Simulation summary

| crystal | case | method | remark | result |
|---|---|---|---|---|
| amorphous In-Ga-Zn-O (In:Ga:Zn = 2:3:1) | Ga atom (neighbours O at 1.84, 1.86 and 1.93 Å; H at 1.58 Å; nearest metal In at 2.90 Å; 1.58 Å from the defect) at an O vacancy with one H 6.0 Å away (charge -1; as H on metal; the missing O was bonded to 1 In and 2 Ga; the metals nearest to the vacant site are In at 2.0 Å, Zn at 2.3 Å, Ga at 2.5 Å, Ga at 3.0 Å and In at 3.1 Å) | r²SCAN | such values missed their lab check; a learned potential made the glass; it may ionize in a larger cell; metals trap two of the electrons, and in HSE06 such forms are almost never as stable as charge +1; the sign means little, as η is near 1 | C_Q (e²qQ/h) of ⁷¹Ga -20.7 MHz; electric-field-gradient (EFG) asymmetry η 0.92 |
| amorphous In-Ga-O with In:Ga = 1:2 | Ga atom (bonded to 4 O at 1.83 to 1.90 Å), defect-free, quenched sample 5 | HSE06 on r2SCAN geometries | such values missed their lab check; a learned potential made the glass | C_Q (e²qQ/h) of ⁷¹Ga 10.3 MHz |
| amorphous Ga-Zn-O with Ga:Zn = 2:1 | Ga atom (bonded to 4 O; 3.57 Å from the defect) at an O vacancy (charge +2; the missing O was bonded to 2 Ga and 1 Zn; nearest metals Ga at 1.9 Å, Ga at 2.2 Å, Zn at 2.5 Å, Ga at 3.4 Å and Ga at 3.5 Å) | LAK on r2SCAN geometries | such values missed their lab check; a learned potential made the glass; the sign means little, as η is near 1 | C_Q (e²qQ/h) of ⁷¹Ga -8.2 MHz |
| amorphous In-Ga-O with In:Ga = 1:5 | Ga atom (bonded to 5 O; 3.78 Å from the defect) at an O vacancy holding one H (charge +1; as H on metal; the missing O was bonded to 1 In and 2 Ga; nearest metals Ga at 1.7 Å, In at 2.1 Å, Ga at 2.3 Å, Ga at 3.2 Å and Ga at 3.4 Å) | LAK on r2SCAN geometries | such values missed their lab check; a learned potential made the glass | C_Q (e²qQ/h) of ⁷¹Ga 14.4 MHz |
| amorphous Ga-Zn-O with Ga:Zn = 1:1 | Ga atom (bonded to 4 O; 2.06 Å from the defect) at an O vacancy (charge +2; the missing O was bonded to 2 Ga and 1 Zn; nearest metals Zn at 1.5 Å, Ga at 2.1 Å, Ga at 2.9 Å, Zn at 3.1 Å and Ga at 3.3 Å) | r²SCAN | such values missed their lab check; a learned potential made the glass; includes a lasting rearrangement of the glass | C_Q (e²qQ/h) of ⁷¹Ga 14.9 MHz; electric-field-gradient (EFG) asymmetry η 0.82 |
| amorphous In-Ga-Zn-O (In:Ga:Zn = 1:4:1) | Ga atom (bonded to 4 O; 3.97 Å from the defect) at interstitial H (charge -1; as a hydroxyl; nearest metals Ga at 2.5 Å, Zn at 2.7 Å, In at 2.7 Å, Ga at 3.0 Å and In at 3.0 Å) | HSE06 on r2SCAN geometries | such values missed their lab check; a learned potential made the glass; it may ionize in a larger cell; metals trap two of the electrons, and in HSE06 such forms are almost never as stable as charge +1; includes a lasting rearrangement of the glass; the sign means little, as η is near 1 | C_Q (e²qQ/h) of ⁷¹Ga 21.1 MHz |
| amorphous Ga2O3 | Ga atom (bonded to 5 O; 3.86 Å from the defect) at an O vacancy with one H 2.4 Å away (charge -1; as H on metal; the missing O was bonded to 4 Ga; the metals nearest to the vacant site are Ga at 1.2 Å, Ga at 1.5 Å, Ga at 3.2 Å, Ga at 3.4 Å and Ga at 3.4 Å) | LAK on r2SCAN geometries | such values missed their lab check; a learned potential made the glass; metals trap two of the electrons | C_Q (e²qQ/h) of ⁷¹Ga 14.5 MHz |
| amorphous Ga-Zn oxide (Ga:Zn = 5:1) | Ga atom (neighbours O at 1.87, 1.87 and 1.95 Å; H at 1.57 Å; nearest metal Ga at 3.01 Å; 1.57 Å from the defect) at an O vacancy holding two H (charge +2; as one H on metal and a hydroxyl; the missing O was bonded to 2 Ga and 1 Zn; nearest metals Ga at 1.8 Å, Ga at 2.1 Å, Zn at 2.5 Å, Ga at 2.9 Å and Ga at 3.1 Å) | HSE06 on r2SCAN geometries | such values missed their lab check; a learned potential made the glass | C_Q (e²qQ/h) of ⁷¹Ga -21.6 MHz; electric-field-gradient (EFG) asymmetry η 0.71 |
| amorphous In-Ga-Zn-O (In:Ga:Zn = 1:2:1) | Ga atom (bonded to 4 O; to 5 O without the defect; 2.51 Å from the defect) at an O vacancy holding one H (charge -1; as H on metal; the missing O was bonded to 2 In, 1 Ga and 1 Zn; nearest metals Zn at 1.9 Å, In at 2.3 Å, In at 2.3 Å, Ga at 2.5 Å and In at 3.4 Å) | HSE06 on r2SCAN geometries | such values missed their lab check; a learned potential made the glass; it may ionize in a larger cell; metals trap two of the electrons, and in HSE06 such forms are almost never as stable as charge +1 | C_Q (e²qQ/h) of ⁷¹Ga 11.3 MHz |
| amorphous In-Ga-Zn oxide (In:Ga:Zn = 3:2:1) | Ga atom (neighbours O at 1.81, 1.85, 1.98 and 2.30 Å; H at 1.66 Å; nearest metal In at 3.26 Å; 1.66 Å from the defect) at an O vacancy holding one H (charge -1; as H on metal; the missing O was bonded to 2 In, 1 Ga and 1 Zn; nearest metals Zn at 1.8 Å, Ga at 2.0 Å, In at 2.2 Å, In at 2.6 Å and In at 3.3 Å) | LAK on r2SCAN geometries | such values missed their lab check; a learned potential made the glass; it may ionize in a larger cell; metals trap two of the electrons, and in HSE06 such forms are almost never as stable as charge +1; includes a lasting rearrangement of the glass | C_Q (e²qQ/h) of ⁷¹Ga -21.3 MHz; electric-field-gradient (EFG) asymmetry η 0.82 |